{"formula": "V2O5", "sg": "P-1", "case": "at 3 GPa", "xc": "r2SCAN meta-GGA", "ΔV/V [%]": -7.784}
{"formula": "rhombohedral ZnPt₃CaSr", "sg": "R3m", "case": "at 10 GPa", "xc": "r2SCAN meta-GGA", "ΔV/V [%]": -7.060}
{"formula": "rhombohedral Se", "sg": "R-3", "case": "at 6 GPa", "xc": "HSE06+D3", "ΔV/V [%]": -25.46}
{"formula": "tetragonal CdAs₂ (cadmium diarsenide)", "sg": "I4₁22", "case": "at 3 GPa", "xc": "GGA-PBEsol", "ΔV/V [%]": -5.747}
{"formula": "tetragonal Ga₂V₂Y", "sg": "I4/mmm", "case": "at 5 GPa", "xc": "r2SCAN meta-GGA", "ΔV/V [%]": -3.949}
{"formula": "trigonal InAl₃P₃Bi", "sg": "P3m1", "case": "at 1.5 GPa", "xc": "r2SCAN meta-GGA", "ΔV/V [%]": -2.080}
{"formula": "trigonal AlGaBAs₃", "sg": "P3m1", "case": "at 10 GPa", "xc": "r2SCAN meta-GGA", "ΔV/V [%]": -9.196}
{"formula": "hexagonal CdS (cadmium sulfide)", "sg": "P6₃mc", "case": "at 1.5 GPa", "xc": "GGA-PBEsol", "ΔV/V [%]": -2.283}
{"formula": "rhombohedral In₇N₃Sb₄", "sg": "R3", "case": "at 2 GPa", "xc": "r2SCAN meta-GGA", "ΔV/V [%]": -2.722}
{"formula": "trigonal ordered In₀.₅Ga₀.₅As₀.₇₅Sb₀.₂₅", "sg": "P3m1", "case": "at 0.5 GPa", "xc": "r2SCAN meta-GGA", "ΔV/V [%]": -0.856}
{"formula": "SnGe4C", "sg": "I-4m2", "case": "at 2 GPa", "xc": "r2SCAN meta-GGA", "ΔV/V [%]": -2.369}
{"formula": "trigonal CdPb₂S₂Se", "sg": "P3̄m1", "case": "at 3 GPa", "xc": "r2SCAN meta-GGA", "ΔV/V [%]": -4.260}
{"formula": "tetragonal Ag₂ZnSnS₄ (silver zinc tin sulfide)", "sg": "I4̄", "case": "at 2 GPa", "xc": "HSE06 hybrid DFT", "ΔV/V [%]": -3.180}
{"formula": "tetragonal MoGaO₄F", "sg": "P4/nmm", "case": "at 8 GPa", "xc": "HSE06 hybrid DFT", "ΔV/V [%]": -6.528}
{"formula": "trigonal Al₂Pt₂LaSc", "sg": "P3̄m1", "case": "at 4 GPa", "xc": "r2SCAN meta-GGA", "ΔV/V [%]": -3.688}
{"formula": "tetragonal Ga₂InP₂As", "sg": "I4̄m2", "case": "at 1.5 GPa", "xc": "r2SCAN meta-GGA", "ΔV/V [%]": -1.853}
{"formula": "tetragonal CdBeO₂", "sg": "I4̄2d", "case": "at 4.5 GPa", "xc": "r2SCAN meta-GGA", "ΔV/V [%]": -2.985}
{"formula": "tetragonal AlB₃N₄", "sg": "P4̄m2", "case": "at 12 GPa", "xc": "r2SCAN meta-GGA", "ΔV/V [%]": -3.370}
{"formula": "chalcopyrite magnesium silicon nitride", "sg": "I4̄2d", "case": "at 20 GPa", "xc": "r2SCAN meta-GGA", "ΔV/V [%]": -8.835}
{"formula": "tetragonal FeCeGe₃", "sg": "I4mm", "case": "at 5 GPa", "xc": "r2SCAN meta-GGA", "ΔV/V [%]": -4.117}
{"formula": "trigonal Zn₂MgS₃", "sg": "P3m1", "case": "at 0.5 GPa", "xc": "r2SCAN meta-GGA", "ΔV/V [%]": -0.679}
{"formula": "BAl3Sb4", "sg": "R3m", "case": "at 1.5 GPa", "xc": "r2SCAN meta-GGA", "ΔV/V [%]": -2.347}
{"formula": "tetragonal CoFe₂", "sg": "I4/mmm", "case": "at 16 GPa", "xc": "r2SCAN meta-GGA", "ΔV/V [%]": -6.785}
{"formula": "trigonal Al₂ScN₃", "sg": "P3m1", "case": "at 8 GPa", "xc": "r2SCAN meta-GGA", "ΔV/V [%]": -3.995}